First-principles data

## Ti$_{2}$ZnGa$_{5}$ (Cmmm, orthorhombic)
PET-MAD-S 1.6 (machine-learned potential) results
E$_{f}$: -0.34 eV/atom

## HfSnSe2Te2 (P-3m1), -2.4% uniaxial strain along [0001]
rev-vdW-DF2 results
lowest zone-centre optic mode frequency (negative when imaginary): 21.72 1/cm

## SrMgAl$_{4}$ (P6/mmm, hexagonal), in the SrMgGa$_{4}$ lattice
GGA-PBEsol results
bulk resistivity at room temperature: 15.0 μΩ cm

## TiTa$_{2}$Mo (P4/mmm, tetragonal)
WC results
electronic DOS in a window of about ±0.2 eV centered on the Fermi energy: 1.364 states/eV per atom
Fermi velocity averaged over the Fermi surface: 3.928 10⁵ m/s

## cubic strontium chloride, under biaxial strain of -1.5% in the (001) plane
optB88-vdW results
energy relative to the unstrained structure: 3.364 meV per atom
mean in-plane normal stress in the tension-positive convention: -1.287 GPa

## gallium orthoarsenate (GaAsO$_{4}$) (Cmmm, orthorhombic)
r²SCAN results
θ$_{D}$ from the mean sound velocity: 710.2 K

## Cu2CdSiSTe2Se (Cm), +3.6% shear strain between [100] and [010]
LDA results
computed energy gap: 0.28 eV

## Sr6Ir3Zn2Cd (Cm)
GGA-PBEsol results
electronic DOS in a window of about ±0.4 eV centered on the Fermi energy: 0.595 states/eV per atom
G$_{H}$: 9.22 GPa
VRH-averaged elastic modulus E: 24.64 GPa
maximum zone-centre phonon frequency ω$_{max}$ of the modelled cell: 213.9 1/cm
mixing enthalpy with respect to R3m Sr$_{2}$IrZn and R3m Sr$_{2}$IrCd: 0.735 meV per atom
Poisson's ratio from the Hill-averaged bulk and shear moduli: 0.336

## BaPtO3 (barium platinate) (P6_3mc)
HSE results
computed energy gap: 3.73 eV

## Sn$_{3}$S$_{4}$Te$_{2}$ (P$\bar{3}$m1, trigonal)
r2SCAN+rVV10 results
computed energy gap: 0.00 eV

## zinc-blende beryllium telluride, +1.5% [110]/[001] shear strain
r²SCAN results
computed direct band gap: 3.882 eV
measured: unstrained BeTe (F-43m): smallest direct gap 4.2 eV

## TiPt$_{2}$S$_{3}$Se$_{3}$ (Cm, monoclinic)
HSE06+D3(BJ) results
computed energy gap: 0.87 eV

## AgGa2BiTe2 (I-4m2)
SevenNet-0 (machine-learned potential) results
V/N: 32.7 Å^3/atom

## Cd$_{4}$RhCu (I422, tetragonal)
GGA-PBEsol results
lowest zone-centre optic mode frequency (negative when imaginary): 66.64 1/cm

## TaW$_{2}$Ti$_{2}$ (I4/mmm, tetragonal)
GGA-PBEsol results
bulk resistivity at room temperature: 38.1 μΩ cm

## YNiBi (P6$_{3}$/mmc, hexagonal)
PET-OMat-S (machine-learned potential) results
remark: without LO-TO splitting
highest phonon wavenumber at q = 0 (without LO–TO splitting): 195 1/cm

## LaCuGe (P$\bar{6}$m2, hexagonal)
LDA results
computed energy gap: 0.00 eV

## LaScNi$_{2}$ (Amm2, orthorhombic)
MACE-MPA-0 (machine-learned potential) results
incompressibility: 68 GPa

## Pt$_{5}$Ga (C2/m, monoclinic)
HSE results
V/N: 15.0 Å^3/atom

## GeZr$_{4}$S$_{3}$Se$_{7}$ (P3m1, trigonal)
HSE06+D3(BJ) results
V/N: 22.5 Å^3/atom

## Ba$_{2}$SrCdS$_{4}$ (P2/m, monoclinic)
GGA-PBEsol results
incompressibility: 53 GPa

## Sc3AlN4 (Amm2)
HISS results
maximum zone-centre phonon frequency ω$_{max}$ of the modelled cell: 760.4 1/cm

## CrFeCoPb (F-43m)
LDA results
electronic DOS in a window of about ±0.2 eV centered on the Fermi energy: 0.973 states/eV per atom
Fermi velocity averaged over the Fermi surface: 1.351 10⁵ m/s
spin polarisation near the Fermi level: 88.41 %
largest single-site spin moment (m$_{max}$): 1.884 μ_B

## CaSnTe$_{2}$ (P4/mmm, tetragonal)
GGA-PBEsol results
E$_{f}$: -0.97 eV/atom